| crystal | space group | method | theoretical bandgap [eV] |
|---|---|---|---|
| Al2Mo3N6 | P6322 | HSE06 hybrid DFT | 1.1 |
| Mo3NbNaSe6S2 | P6_3/mmc, no. 194 | HSE06 hybrid DFT | 1.8 |